At the HSE06 hybrid DFT level, a Se atom occupying a N lattice site (SeN) in beta-silicon nitride (P6₃/m) (charge -2, spin 1/2, on the N site with 3 Si at a mean 1.74 Å, about C1 symmetry, nucleus: Si with 3 N at 1.78 to 1.81 Å and 1 Se at 2.33 Å, with the most spin) (remark: this charge is never the stable one; the isotropic part lacks core polarization) shows a weakest principal silicon-29 hyperfine coupling of -407 MHz, a ²⁹Si principal hyperfine coupling constant (intermediate in magnitude) of -416 MHz and a largest-magnitude principal value of the ²⁹Si hyperfine tensor of -512 MHz.
According to HSE06 hybrid DFT, a defect pair of an Al atom occupying a Si lattice site and a Mg atom occupying a Si lattice site (AlSi–MgSi) in 4H-silicon carbide (4H polytype, charge 0, spin 3/2, on the hexagonal site of Si and the quasi-cubic site of Si, about Cs symmetry, nucleus: Si with 4 C at 1.85 to 1.89 Å, 3.84 Å from the atom with the most spin, mean of 4 alike) (remark: the isotropic part lacks core polarization) has a weakest principal silicon-29 hyperfine coupling of 8.73 MHz, a ²⁹Si principal hyperfine coupling constant (intermediate in magnitude) of 9.78 MHz and a largest-magnitude principal value of the ²⁹Si hyperfine tensor of 10.1 MHz.
According to HSE06 hybrid DFT, Au on Si's site next to interstitial Mn in diamond cubic Si (Fd-3m) (charge 0, spin 2, about Cs symmetry, nucleus: Si with 4 Si at 2.33 to 2.36 Å, 4.83 Å from the atom with the most spin, mean of 2 alike) (remark: sensitive to the k-mesh; the isotropic part lacks core polarization) has a weakest principal silicon-29 hyperfine coupling of -5.89 MHz, a ²⁹Si principal hyperfine coupling constant (intermediate in magnitude) of -5.94 MHz and a largest-magnitude principal value of the ²⁹Si hyperfine tensor of -7.40 MHz.